cubic scandium oxide, scandium-site aluminum complexed with oxygen-site fluorine, charge +1, on the Sc site with 6 O at 2.12 Å, atom: Sc with 5 O at 2.03 to 2.16 Å and 1 F at 2.27 Å, 2.3 Å from the defect by r2SCAN ΔSCF (remark: such values missed their lab check, which had only other elements) → Sc 2p XPS chemical shift vs. the equivalent site in the defect-free crystal 0.46 eV, Sc 2p core-level binding energy shift relative to the average over Sc sites in the perfect crystal 0.43 eV, Sc 2p initial-state CLS vs. the equivalent site in defect-free bulk 0.46 eV, final-state relaxation contribution to the Sc 2p BE shift from the perfect-lattice value at the same site 0.00 eV